| Crystal | Case | Method | Remark | Core-level In 3d5/2 binding energy (from the vacuum level of the adsorbate-free surface, calibrated to one measured line) [eV] |
|---|---|---|---|---|
| (111) facet of In2O3 in the bixbyite structure, hydroxylated to 3.4 bridging OH per nm² | surface In atom (bonded to 5 O; 1.5 Å below the adsorbate-free surface's top heavy atom) beside the adsorbed product of the step O-H* + GaEt3 → O-GaEt2* + C2H6, areal coverage of 0.56 per square nanometer | HSE06 ΔSCF on r2SCAN+rVV10 geometries | its lab check passed, but had no case like this; its calibration, in a metal, may not carry over; the product may have lower forms | 448.80 |